- PtKCsCl3Br3 (11-20) surface (R3m), 15.0 Å thick layer: HSEsol ionization energy 7.53 eV
- Ni3Sn2Sb2 (C2/m), (001) surface, 5.0 Å film: DFT (PBEsol) (remark: doubtful: it includes the strain energy of another functional's geometry) surface energy 0.58 J/m2
- rock-salt HfN (Fm-3m), (001) surface, 4.5 Å film: DFT (PBE) surface energy 1.46 J/m2
- Hf3ZrSe7Te (Cm), sheet, 1 layer: PBE+D3(BJ) energy of formation -1.16 eV/atom